Computed values

PBE0-D3(BJ)/SMD//B3LYP-D4 run on aqueous cleavage of the Si-Si bond of SiH3-SiH3 (a cluster model of silicon) by acid hydrolysis with H3O⁺, 3 further explicit waters, etchant at 1 mol/L, direct path with no adduct (remark: this method missed its lab check; probably too high, as the hydronium must stay beside the bond) finished: relative Gibbs energy of the pre-reactive complex (25 °C, separated reactants as zero) = 30.5 kJ/mol, free energy of activation (ΔG‡) measured from the separate reactants for Si-Si bond rupture accompanied by Si-O bond formation and 2 hydrogen transfers at 25 °C = 167.6 kJ/mol, G(product complex) − G(separated reactants) at 25 °C = -15.1 kJ/mol
PBE0-D3(BJ)/SMD//B3LYP-D4 run on the aqueous cleavage of the Zr-O bond of ZrF3-OZr(OH)3 (a cluster model of ZrO2) by acid hydrolysis with H3O⁺, 3 further explicit waters, etchant at 1 mol/L, hydrolysis (remark: this method missed its lab check; includes the metal's uptake of water; the metal may hold too few waters; forms with a further bridge, which can be much lower, were left out) finished: relative Gibbs energy of the pre-reactive complex (25 °C, separated reactants as zero) = -89.0 kJ/mol, Gibbs energy of the activated complex for zirconium–oxygen bond rupture minus that of the isolated reactants at 25 °C = -41.9 kJ/mol, G(product complex) − G(separated reactants) at 25 °C = -67.2 kJ/mol
r2SCAN-D4/SMD//B3LYP-D4 run on the aqueous cleavage of the Si-Si bond of SiH(GeH3)2-SiH3 (a cluster model of SiGe) by OH⁻, 3 further explicit waters, etchant at 1 mol/L, associative path (remark: this method missed its lab check) finished: relative Gibbs energy of the pre-reactive complex (25 °C, separated reactants as zero) = 30.6 kJ/mol, activation free energy from the separated reactants to the first transition state (Si–O bond formation) at 25 °C = 52.8 kJ/mol, G(first intermediate, adduct) − G(separated reactants) at 25 °C = 30.8 kJ/mol, G_rel of the second TS (Si–Si bond rupture, 25 °C, zero at the isolated reactants) = 67.6 kJ/mol, relative free energy of the bond-cleaved second intermediate bearing a new group on its center (25 °C, sum of isolated reactants set to zero) = 47.1 kJ/mol, G(product complex) − G(separated reactants) at 25 °C = -50.4 kJ/mol
PBE0-D3(BJ)/SMD//B3LYP-D4 run on hydrolysis of the In–As bond in the InAs cluster model In(OH)2(H2O)-AsH2 by H2O in aqueous solution, 3 further explicit waters, in pure water, hydrolysis (remark: this method missed its lab check; includes the metal's uptake of water; the metal may hold too few waters) finished: relative Gibbs energy of the pre-reactive complex (25 °C, separated reactants as zero) = -8.4 kJ/mol, Gibbs free energy of the first transition state (H transfer) relative to the separated reactants at 25 °C = 79.6 kJ/mol, free-energy change at 25 °C from the separated reactants to the intermediate with the bond unbroken and no new group besides water on the metal = 44.7 kJ/mol, Gibbs energy of the In–As cleavage transition state (TS2) at 25 °C measured from the reactants at infinite separation = 57.8 kJ/mol, G(product complex) − G(separated reactants) at 25 °C = 48.8 kJ/mol
LC-ωPBE-D3(BJ)/SMD//B3LYP-D4 run on the aqueous cleavage of the Si-O bond of Si(OSiH3)2(CH3)-OSiH3 (a cluster model of a low-k organosilicate) by HF with HCl, 3 further explicit waters, etchant at 1 mol/L, its parts already together, associative path (remark: this method missed its lab check) finished: relative Gibbs energy of the pre-reactive complex (25 °C, separated reactants as zero) = 31.1 kJ/mol, free energy of activation from the separated reactants to the first transition state at 25 °C (Si–F bond formation with 3 hydrogen transfers) = 81.5 kJ/mol, G(first intermediate, adduct) − G(separated reactants) at 25 °C = 59.6 kJ/mol, G_rel of intermediate 2 (adduct, 25 °C, reference: reactants at infinite separation) = 60.9 kJ/mol, G(product complex) − G(separated reactants) at 25 °C = 22.6 kJ/mol
ωB97M-V/C-PCM//B3LYP-D4 run on Ge–H bond rupture by F⁻(aq) in the Ge model cluster GeH(GeH3)(OH)–H, 3 further explicit waters, etchant at 1 mol/L, associative path (remark: this method missed its lab check) finished: relative Gibbs energy of the pre-reactive complex (25 °C, separated reactants as zero) = 26.7 kJ/mol, activation free energy from the separated reactants to the first transition state (Ge–F bond formation) at 25 °C = 103.8 kJ/mol, G(first intermediate, adduct) − G(separated reactants) at 25 °C = 49.6 kJ/mol, relative free energy of the bond-cleaved second intermediate bearing a new group on its center (25 °C, sum of isolated reactants set to zero) = 140.7 kJ/mol, G(product complex) − G(separated reactants) at 25 °C = 13.2 kJ/mol
ωB97M-V/SMD//B3LYP-D4 run on hydrolysis of the Si–C bond in Si(OH)2F-CH2SiH3 (a cluster model of SiC or SiCO) by water in aqueous solution, 3 further explicit waters, in pure water, associative path (remark: this method missed its lab check) finished: relative Gibbs energy of the pre-reactive complex (25 °C, separated reactants as zero) = 10.5 kJ/mol, free energy of the adduct intermediate relative to the isolated reactants at 25 °C = 83.1 kJ/mol, Gibbs energy at 25 °C of the second activated complex (Si–C bond scission and 3 hydrogen transfers) taking the separated reactants as zero = 171.8 kJ/mol, G(product complex) − G(separated reactants) at 25 °C = -65.0 kJ/mol
LC-ωPBE-D3(BJ)/SMD//B3LYP-D4 run on aqueous cleavage of the Si-Si bond of SiH3-SiH3 (a cluster model of silicon) by OH⁻ with N(CH3)4⁺, 3 further explicit waters, etchant at 1 mol/L, its parts already together, associative path (remark: this method missed its lab check) finished: relative Gibbs energy of the pre-reactive complex (25 °C, separated reactants as zero) = 21.0 kJ/mol, activation free energy from the separated reactants to the first transition state (Si–O bond formation) at 25 °C = 46.0 kJ/mol, G(first intermediate, adduct) − G(separated reactants) at 25 °C = 36.7 kJ/mol, G_rel of the second TS (Si–Si bond rupture, 25 °C, zero at the isolated reactants) = 44.8 kJ/mol, relative free energy of the bond-cleaved second intermediate bearing a new group on its center (25 °C, sum of isolated reactants set to zero) = 38.1 kJ/mol, G(TS3, H transfer) − G(isolated reactants) at 25 °C = 36.4 kJ/mol
ωB97M-V/SMD//B3LYP-D4 run on GeH(GeH3)2-H + HOCl reaction (Ge–H oxidation, aqueous, Ge cluster model), 3 further explicit waters, etchant at 1 mol/L, one-step oxidation (remark: this method missed its lab check) finished: relative Gibbs energy of the pre-reactive complex (25 °C, separated reactants as zero) = 27.7 kJ/mol, Gibbs energy of the transition state relative to the separated reactants (Ge-O forms, H-O forms, Ge-H breaks and O-Cl breaks, 25 °C) = 125.8 kJ/mol, G(product complex) − G(separated reactants) at 25 °C = -304.1 kJ/mol
ωB97M-V/SMD//B3LYP-D4 run on splitting of Si(OSiH3)3–CH3 (a cluster mimicking low-k organosilica) at the Si–C bond by HF under aqueous conditions, 3 further explicit waters, etchant at 1 mol/L, direct path with no adduct (remark: this method missed its lab check) finished: relative Gibbs energy of the pre-reactive complex (25 °C, separated reactants as zero) = 33.2 kJ/mol, Gibbs energy of the transition state relative to the separated reactants (Si-F forms, Si-C breaks and 4 H transfers, 25 °C) = 174.9 kJ/mol, G(product complex) − G(separated reactants) at 25 °C = -71.2 kJ/mol
ωB97M-V/SMD//B3LYP-D4 run on aqueous oxidation of the Si-Si bond of Si(SiH3)F2-SiH3 (a cluster model of silicon) by H2O2 with F⁻, 3 further explicit waters, etchant at 1 mol/L, its parts already together, multistep oxidation (remark: this method missed its lab check) finished: relative Gibbs energy of the pre-reactive complex (25 °C, separated reactants as zero) = 17.3 kJ/mol, free energy of activation from the separated reactants to the first transition state at 25 °C (Si–O bond formation with 2 hydrogen transfers) = 18.4 kJ/mol, free energy of the adduct intermediate relative to the isolated reactants at 25 °C = 4.2 kJ/mol, free energy of the second transition state (formation of the Si-O bond, cleavage of the Si-Si and O-O bonds and 3 hydrogen transfers) with respect to the isolated reactants at 25 °C = 37.6 kJ/mol, G(product complex) − G(separated reactants) at 25 °C = -566.5 kJ/mol
ωB97M-V/C-PCM//B3LYP-D4 run on Si–Sn bond cleavage in Si(OH)3-SnH3 (a cluster model of SiGeSn) by HF in aqueous solution, 3 further explicit waters, etchant at 1 mol/L, associative path (remark: this method missed its lab check) finished: relative Gibbs energy of the pre-reactive complex (25 °C, separated reactants as zero) = 24.9 kJ/mol, Gibbs free energy of the first transition state (Si-F bond formation and H transfer) relative to the separated reactants at 25 °C = 61.2 kJ/mol, G(first intermediate, adduct) − G(separated reactants) at 25 °C = 37.2 kJ/mol, Gibbs energy of the Si–Sn cleavage transition state (TS2) at 25 °C measured from the reactants at infinite separation = 43.2 kJ/mol, relative free energy of the bond-cleaved second intermediate bearing a new group on its center (25 °C, sum of isolated reactants set to zero) = 14.9 kJ/mol, G(TS3, H transfer) − G(isolated reactants) at 25 °C = 14.1 kJ/mol